HSE12s run on triclinic Al₃BNP₃ (P1, #1) finished: computed energy gap = 0.9 eV
HSE06 run on (101) tetragonal AgCa₅Pd₄ surface (P4/mmm, #123), thickness t = 6.9 Å finished: computed energy gap = 0.0 eV
HSE12 run on tetragonal AtPZn₂ (I4̄2d, #122) finished: computed energy gap = 2.4 eV
HSE06 run on (100) orthorhombic AlIn₂Sb₃ surface (Pmmn, #59), thickness t = 10.0 Å finished: computed energy gap = 0.0 eV
HSE12s run on (110) tetragonal MoRh₂Ti₃ surface (P4/mmm, #123), thickness t = 8.8 Å finished: computed energy gap = 0.0 eV
rVV10 run on rhombohedral Cl₂F₂La₂Se (R3̄m, #166), freestanding sheet, 2 monolayers finished: computed energy gap = 2.5 eV
HSE06 run on Ce2N2Se (P-3m1) finished: computed energy gap = 2.0 eV
PBEsol run on GaAl4N5 (Immm), (001) surface, 14.4 Å film finished: computed energy gap = 1.1 eV
r2SCAN run on (010) monoclinic CuLaSrTe₃ surface (P2₁/m, #11), thickness t = 4.4 Å finished: computed energy gap = 2.1 eV
r2SCAN run on (101) tetragonal GaNb₄Sb₂ surface (I4/mcm, #140), thickness t = 4.5 Å finished: computed energy gap = 0.0 eV
rev-vdW-DF2+U run on monoclinic MnPt₂Se₆ (C2/m, #12) finished: computed energy gap = 0.0 eV
LDA run on tetragonal Ba₂OSnSr (P4/mmm, #123) finished: computed energy gap = 0.0 eV
HSE06 run on triclinic KS₂Se₂Sn₂ (P1, #1) finished: computed energy gap = 2.3 eV
WC run on SrWO4, (010) film, about 12 Å thick (on the ordered crystal's own axes) finished: computed energy gap = 3.8 eV
r2SCAN run on PdSr₂, slab cut parallel to the (001) plane, slab thickness of about 10 Å finished: computed energy gap = 0.0 eV
HSE06 run on Zn2In2O5 (R3m) finished: computed energy gap = 2.5 eV; vs measured: Zn2In2O5 (phase not stated): band gap 2.8 eV (n-type conducting)
HSE06 run on (001) triclinic Ba₂Ca₃Sr₂ surface (P1̄, #2), thickness t = 17.4 Å finished: computed energy gap = 0.0 eV
r2SCAN run on (001) monoclinic C₂CrSc₂ surface (C2/m, #12), thickness t = 22.0 Å finished: computed energy gap = 0.0 eV
HSE06 run on rhombohedral InNTi₃ (R3̄m, #166) finished: computed energy gap = 0.0 eV
HISS run on monoclinic BaCuSbSe₃ (P2₁/m, #11) finished: computed energy gap = 1.6 eV
r2SCAN run on (101̄0) rhombohedral LuNaO₂ surface (R3̄m, #166), thickness t = 9.5 Å finished: computed energy gap = 0.5 eV
HSE12s run on tetragonal Mo₅NbTa₂ (I4/mmm, #139) finished: computed energy gap = 0.0 eV
HISS run on AcSCl (F-43m), (110) surface, 12.3 Å film finished: computed energy gap = 4.5 eV
HSE06 run on (010) monoclinic Cd₂Te₃Zn surface (Cc, #9), thickness t = 6.7 Å finished: computed energy gap = 2.4 eV